Task: estimate the PBEsol result for ordered Hf₀.₂₅Zr₀.₂₅Ti₀.₅O₂ (space group I4̄, #82).
Answer: density 6.485 g/cm³, average nearest-neighbour interatomic distance 1.894 Å, unit-cell parameter a 4.937 Å, length of lattice vector c 10.37 Å, Zr–neighbour distance averaged over the 4 closest atoms 2.139 Å and Ti–neighbour distance averaged over the 4 closest atoms 1.847 Å

Task: estimate the r²SCAN result for CdAsP (space group I2₁2₁2₁, #24).
Answer: density 5.061 g/cm³, average nearest-neighbour interatomic distance 2.426 Å, unit-cell parameter a 4.600 Å, b 7.623 Å, length of lattice vector c 8.172 Å and As–neighbour distance averaged over the 4 closest atoms 2.534 Å

Q: What does r²SCAN give for MgCd3O4 (space group Pm)?
A: The density is 5.811 g/cm³, the average nearest-neighbour interatomic distance is 2.097 Å, the unit-cell parameter a is 6.087 Å, the b is 3.467 Å, the length of lattice vector c is 11.68 Å and the lattice parameter β (conventional cell) is 99.33 °.

Q: What does PBEsol give for Cd₂P₃ (cadmium phosphide) (space group C2/m, #12)?
A: The density is 5.117 g/cm³, the average nearest-neighbour interatomic distance is 2.371 Å, the unit-cell parameter a is 6.331 Å, the b is 15.12 Å, the length of lattice vector c is 5.147 Å and the lattice parameter β (conventional cell) is 123.2 °.

Task: estimate the r²SCAN result for Sr4Al2TaNbO12 (space group I4/mmm).
Answer: density 5.990 g/cm³, average nearest-neighbour interatomic distance 2.083 Å, unit-cell parameter a 5.561 Å, length of lattice vector c 15.60 Å, Nb–neighbour distance averaged over the 6 closest atoms 1.962 Å and Ta–neighbour distance averaged over the 6 closest atoms 1.964 Å

Q: What does PBEsol give for ordered Sn₂.₅Ge₀.₅N₄ (space group Pm, #6)?
A: The density is 5.907 g/cm³, the average nearest-neighbour interatomic distance is 1.979 Å, the unit-cell parameter a is 8.564 Å, the b is 3.371 Å, the length of lattice vector c is 8.682 Å and the lattice parameter β (conventional cell) is 119.2 °.

Q: What does PBE give for ZrHf₂Ta₂N₅ (zirconium hafnium tantalum nitride) (space group Imm2, #44)?
A: The density is 12.82 g/cm³, the average nearest-neighbour interatomic distance is 2.232 Å, the unit-cell parameter a is 3.184 Å, the b is 4.501 Å, the length of lattice vector c is 15.91 Å and the Ta–neighbour distance averaged over the 6 closest atoms is 2.233 Å.

Q: What does r²SCAN give for ordered ZrGe₀.₅Si₁.₅O₆ (space group P2, #3)?
A: The density is 3.285 g/cm³, the average nearest-neighbour interatomic distance is 1.678 Å, the unit-cell parameter a is 5.593 Å, the b is 5.590 Å, the length of lattice vector c is 8.707 Å and the lattice parameter β (conventional cell) is 99.37 °.

Q: What does PBE give for HfSn₃S₅Se₂Te (space group P1, #1)?
A: The density is 5.111 g/cm³, the average nearest-neighbour interatomic distance is 2.616 Å, the unit-cell parameter a is 7.540 Å, the b is 7.609 Å, the length of lattice vector c is 7.658 Å and the Sn–neighbour distance averaged over the 6 closest atoms is 2.697 Å.

Task: estimate the r²SCAN+rVV10 result for NbWMoReS8 (space group Pmm2).
Answer: density 6.237 g/cm³, average nearest-neighbour interatomic distance 2.403 Å, unit-cell parameter a 3.239 Å, b 12.03 Å, length of lattice vector c 5.570 Å and W–neighbour distance averaged over the 6 closest atoms 2.412 Å

Q: What does PBEsol give for LiCa intermetallic (space group P4/mmm, #123)?
A: The density is 1.276 g/cm³, the average nearest-neighbour interatomic distance is 3.413 Å, the Ca–neighbour distance averaged over the 12 closest atoms is 3.588 Å and the Li–neighbour distance averaged over the 12 closest atoms is 3.588 Å.

Task: estimate the PBE result for La3YAl4O12 (space group Im-3m).
Answer: density 6.152 g/cm³, average nearest-neighbour interatomic distance 2.050 Å, unit-cell parameter a 7.576 Å, La–neighbour distance averaged over the 12 closest atoms 2.687 Å and Y–neighbour distance averaged over the 12 closest atoms 2.654 Å

Task: estimate the PBEsol result for Hf₃ZrTi₂C₃N₃ (space group P31m, #157).
Answer: density 9.863 g/cm³, average nearest-neighbour interatomic distance 2.203 Å, unit-cell parameter a 5.393 Å, length of lattice vector c 5.351 Å, Zr–neighbour distance averaged over the 6 closest atoms 2.258 Å and Ti–neighbour distance averaged over the 6 closest atoms 2.205 Å

Task: estimate the PBE+D3(BJ) result for Bi2Sb2Te3S3 (space group Cm).
Answer: density 6.610 g/cm³, average nearest-neighbour interatomic distance 2.808 Å, unit-cell parameter a 19.80 Å, b 4.137 Å, length of lattice vector c 7.090 Å and lattice parameter β (conventional cell) 99.31 °

Task: estimate the PBE result for In₄GaAlAs₂P₄ (space group Cm, #8).
Answer: density 4.514 g/cm³, average nearest-neighbour interatomic distance 2.512 Å, unit-cell parameter a 18.17 Å, b 4.145 Å, length of lattice vector c 8.327 Å and lattice parameter β (conventional cell) 103.2 °

Q: What does PBE give for Na₈Mg₃InPb₄ intermetallic (space group P6̄m2, #187)?
A: The density is 4.143 g/cm³, the average nearest-neighbour interatomic distance is 3.188 Å, the unit-cell parameter a is 5.215 Å, the length of lattice vector c is 20.43 Å, the Mg–neighbour distance averaged over the 3 closest atoms is 3.011 Å and the In–neighbour distance averaged over the 3 closest atoms is 3.011 Å.

Q: What does r²SCAN give for W₂NbC₃ (tungsten niobium carbide) (space group Cm, #8)?
A: The density is 12.71 g/cm³, the average nearest-neighbour interatomic distance is 2.191 Å, the unit-cell parameter a is 7.623 Å, the b is 2.958 Å, the length of lattice vector c is 11.80 Å and the lattice parameter β (conventional cell) is 102.7 °.

Q: What does PBEsol give for Ca2SeO (space group P4/mmm)?
A: The density is 3.591 g/cm³, the average nearest-neighbour interatomic distance is 2.724 Å, the Se–neighbour distance averaged over the 6 closest atoms is 2.726 Å and the O–neighbour distance averaged over the 6 closest atoms is 2.726 Å.

Task: estimate the PBEsol result for HfSiO4 (space group P2/c).
Answer: density 6.767 g/cm³, average nearest-neighbour interatomic distance 1.817 Å, unit-cell parameter a 5.274 Å, b 5.336 Å, length of lattice vector c 5.325 Å and lattice parameter β (conventional cell) 117.6 °
In the lab, HfSiO4 (hafnon, I41/amd) shows a density of 6.976 g/cm³ (X-ray).

Task: estimate the PBEsol result for ordered Si₁.₅Ge₁.₅N₄ (space group P6̄, #174).
Answer: density 4.323 g/cm³, average nearest-neighbour interatomic distance 1.766 Å, unit-cell parameter a 7.834 Å, length of lattice vector c 2.994 Å and Si–neighbour distance averaged over the 4 closest atoms 1.747 Å

Task: estimate the rev-vdW-DF2 result for ZrHfBr4Cl2 (space group C2/m).
Answer: density 4.771 g/cm³, average nearest-neighbour interatomic distance 2.596 Å, unit-cell parameter a 6.435 Å, b 11.73 Å, length of lattice vector c 6.088 Å and lattice parameter β (conventional cell) 90.67 °

Task: estimate the r²SCAN result for ordered ZrGe₀.₅Si₀.₅O₄ (space group P2/m, #10).
Answer: density 5.301 g/cm³, average nearest-neighbour interatomic distance 1.891 Å, unit-cell parameter a 4.615 Å, b 3.020 Å, length of lattice vector c 9.243 Å and lattice parameter β (conventional cell) 91.62 °

Task: estimate the LDA result for MgTiSnO₅ (magnesium titanium tin oxide) (space group Cmc2₁, #36).
Answer: density 4.720 g/cm³, average nearest-neighbour interatomic distance 1.928 Å, unit-cell parameter a 3.807 Å, b 9.955 Å, length of lattice vector c 10.06 Å and Ti–neighbour distance averaged over the 6 closest atoms 1.971 Å

Q: What does PBE give for InAl₅ intermetallic (space group C2/m, #12)?
A: The density is 3.772 g/cm³, the average nearest-neighbour interatomic distance is 2.884 Å and the In–neighbour distance averaged over the 12 closest atoms is 2.976 Å.